Simulation summary

[LDA] CuSc2La in P4mm, #99: volume per atom = 22 Å^3/atom
[r2SCAN] Ti3Si4C7 in R3m, #160: formation enthalpy = -0.3 eV per atom
[HSEsol] NiPtSi in P3m1, #156, +1.2% uniaxial strain along [1-100]: volume per atom = 13 Å^3/atom
[PET-OMat-S (machine-learned potential)] AlWO4 in Cmmm, #65, -4.5% uniaxial strain along [001] (remark: doubtful: it relaxed to a cell whose proportions differ from the given one's by over 8%): E(ε) − E(0) = 12.64 meV atom⁻¹, uniaxial tensile stress (negative in compression) = -8.448 GPa